Computed values

* wurtzite GaN alloyed with Nd at 16.7% of the cation sites, zero pressure, one Ga40Nd8N48 SQS, single-domain state: r²SCAN+rVV10 (remark: not checked against measurements) piezoelectric modulus e33 1.02 C/m², piezoelectric modulus e31 -0.54 C/m², piezoelectric modulus e15 -0.40 C/m², substrate-clamped piezoelectric coefficient (e31,f) -0.91 C/m²
* barium-doped ZrO2 in the polar Pca2_1 phase, Ba on 6.25% of cation sites with compensating V_O on 3.12% of O sites, one Zr30Ba2O62 quasi-random supercell as a single-domain (001) film, equibiaxial strain of +2%, Voigt axes set with 1 on the long axis and 3 on the polarization vector counted from the fluorite structure: r²SCAN (remark: not checked against measurements) piezoelectric modulus e33 -2.88 C/m², piezoelectric modulus e31 -3.63 C/m², piezoelectric modulus e32 -4.35 C/m², piezoelectric modulus e15 -0.82 C/m², piezoelectric modulus e24 -0.03 C/m²
* Hf0.5Zr0.5O2 (Pca2₁) doped with Si at 6.25% of the cation sublattice, one Hf15Zr15Si2O64 quasi-random supercell as a single-domain (001) film, equibiaxial strain of -3%, Voigt axes set with 1 on the long axis and 3 on the polarization vector counted from the fluorite structure: r²SCAN (remark: not checked against measurements; functionals disagree widely) piezoelectric modulus e33 0.15 C/m²
* wurtzite AlN alloyed with La at 16.7% of the cation sites, single-domain (0001) epitaxial film, +1% biaxial strain, alloy modeled by one Al40La8N48 SQS: r²SCAN (remark: not checked against measurements) piezoelectric modulus e33 1.27 C/m², piezoelectric modulus e31 -0.51 C/m², piezoelectric modulus e15 -0.48 C/m², substrate-clamped piezoelectric coefficient (e31,f) -0.94 C/m²
* polar orthorhombic (Pca21) HfO2 with Sm on 12.5% of the cation sites and compensating vacancies on 3.12% of the O sites, stress-free, one quasi-random Hf28Sm4O62 cell, single domain, axis 1 the long one and 3 along the polarization as counted from fluorite: r²SCAN (remark: not checked against measurements) piezoelectric modulus e33 -0.87 C/m², piezoelectric modulus e31 -0.86 C/m², piezoelectric modulus e32 -1.13 C/m², piezoelectric modulus e15 0.02 C/m², piezoelectric modulus e24 0.62 C/m²
* Hf0.5Zr0.5O2 (Pca2₁) doped with Ti at 3.12% of the cation sublattice, 0 GPa, Zr16Hf15TiO64 quasirandom supercell, single configuration, single domain, 1-axis on the long axis, 3-axis on the polarization vector as defined from cubic fluorite: GGA-PBEsol (remark: not checked against measurements) piezoelectric modulus e33 -1.55 C/m², piezoelectric modulus e31 -1.89 C/m², piezoelectric modulus e32 -1.77 C/m², piezoelectric modulus e15 -0.34 C/m², piezoelectric modulus e24 0.74 C/m²
* Pca2₁ Hf0.5Zr0.5O2 with Al on 6.25% and W on 3.12% of the cation sites, 0 GPa, Zr15Hf14Al2WO64 quasirandom supercell, single configuration, single domain, 1-axis on the long axis, 3-axis on the polarization vector as defined from cubic fluorite: DFT-LDA (remark: not checked against measurements) piezoelectric modulus e33 -1.82 C/m², piezoelectric modulus e31 -1.88 C/m², piezoelectric modulus e32 -1.73 C/m², piezoelectric modulus e15 -0.30 C/m², piezoelectric modulus e24 0.80 C/m²
* Mg-doped wurtzite GaN with 12.5% cation substitution and compensating N vacancies on 4.17% of N sites, zero pressure, one Ga42Mg6N46 SQS, single-domain state: r²SCAN (remark: not checked against measurements) piezoelectric modulus e33 0.98 C/m², piezoelectric modulus e31 -0.46 C/m², piezoelectric modulus e15 -0.32 C/m², substrate-clamped piezoelectric coefficient (e31,f) -0.74 C/m²
* wurtzite AlN alloyed with Sc at 50% of the cation sites, single-domain (0001) epitaxial film, -3% biaxial strain, alloy modeled by one Al24Sc24N48 SQS: r²SCAN+rVV10 (remark: not checked against measurements) piezoelectric modulus e33 2.39 C/m², piezoelectric modulus e31 -0.79 C/m², piezoelectric modulus e15 -0.31 C/m², substrate-clamped piezoelectric coefficient (e31,f) -2.58 C/m²
* wz-Al0.67Sc0.33N:Mg,Ti with 4.17% Mg and 4.17% Ti as percentages of all cation sites, zero pressure, one Al28Sc16Ti2Mg2N48 SQS, single-domain state: r²SCAN+rVV10 (remark: not checked against measurements) piezoelectric modulus e33 2.72 C/m², piezoelectric modulus e31 -0.72 C/m², piezoelectric modulus e15 -0.22 C/m², substrate-clamped piezoelectric coefficient (e31,f) -2.67 C/m²
* polar orthorhombic (Pca21) ZrO2 with Y on 6.25% of the cation sites and Ta on 6.25% of the cation sites, stress-free, one quasi-random Zr28Y2Ta2O64 cell, single domain, axis 1 the long one and 3 along the polarization as counted from fluorite: GGA-PBEsol (remark: not checked against measurements) piezoelectric modulus e33 -1.57 C/m², piezoelectric modulus e31 -1.63 C/m², piezoelectric modulus e32 -1.74 C/m², piezoelectric modulus e15 -0.25 C/m², piezoelectric modulus e24 0.80 C/m²
* wurtzite GaN alloyed with Sc at 8.33% of the cation sites, single-domain (0001) epitaxial film, +2% biaxial strain, alloy modeled by one Ga44Sc4N48 SQS: DFT-LDA (remark: not checked against measurements) piezoelectric modulus e33 1.38 C/m², piezoelectric modulus e31 -0.33 C/m², piezoelectric modulus e15 -0.21 C/m², substrate-clamped piezoelectric coefficient (e31,f) -0.77 C/m²
* wurtzite Al0.67Sc0.33N with substitutional Be (8.33% of cations) and substitutional O (8.33% of anions), zero pressure, one Al28Sc16Be4N44O4 SQS, single-domain state: r²SCAN+rVV10 (remark: not checked against measurements; functionals disagree widely) piezoelectric modulus e33 2.55 C/m²
* wurtzite Al0.75Sc0.25N with Be on 6.25% of the cation sites and compensating vacancies on 2.08% of the N sites, stress-free, one quasi-random Al33Sc12Be3N47 cell, single domain: GGA-PBEsol (remark: not checked against measurements) piezoelectric modulus e33 2.19 C/m², piezoelectric modulus e31 -0.64 C/m², piezoelectric modulus e15 -0.27 C/m², substrate-clamped piezoelectric coefficient (e31,f) -1.83 C/m²
* wurtzite Al0.75Sc0.25N with Zn on 2.08% of the cation sites and Zr on 2.08% of the cation sites, stress-free, one quasi-random Al34Sc12ZrZnN48 cell, single domain: r²SCAN (remark: not checked against measurements) piezoelectric modulus e33 2.15 C/m², piezoelectric modulus e31 -0.67 C/m², piezoelectric modulus e15 -0.27 C/m², substrate-clamped piezoelectric coefficient (e31,f) -1.78 C/m²
* wurtzite Al0.75Sc0.25N alloyed with La at 16.7% of the cation sites, single-domain (0001) epitaxial film, -3% biaxial strain, alloy modeled by one Al28Sc12La8N48 SQS: r²SCAN (remark: not checked against measurements) piezoelectric modulus e33 1.14 C/m², piezoelectric modulus e31 -0.79 C/m², piezoelectric modulus e15 -0.82 C/m², substrate-clamped piezoelectric coefficient (e31,f) -1.28 C/m²